| Crystal | System | Method | Remark | Height h of Sc above the top atoms of the bare surface [Å] | off-centre displacement of the scandium atom [Å] | d_min(Sc–Al) [Å] | d_min(Sc–Cu) [Å] | Bader charge on Sc [e] | max. host atom displacement [Å] |
|---|---|---|---|---|---|---|---|---|---|
| single Sc-for-Cu substitution 1.0 Å under the terminating Al plane of θ-CuAl2(001) | Sc relaxes off the site | rev-vdW-DF2 | a whole plane shifted sideways, so it may depend on the slab's size | -0.51 | 0.86 | 2.80 | 2.95 | 1.18 | 1.41 |